First-principles data

| crystal | space group | system | theory | remark | binding energy to the dislocation (positive if they attract, Fermi level 0.1 eV above the valence band) [eV] | binding energy to the dislocation (positive if they attract, Fermi level 0.98 eV above the valence band) [eV] |
|---|---|---|---|---|---|---|
| elemental silicon (Si) | Fd-3m | N on an interstitial site at the Shockley partial with a 90° angle between Burgers vector and dislocation line, Burgers vector 1/6⟨112⟩, line along ⟨110⟩, glide plane (111), core structure: glide set, with the single-period reconstruction, one defect per 15.4 Å of line | HSE06 on r2SCAN geometries | the same calculation in r2SCAN missed its lab check | 1.90 | 2.47 |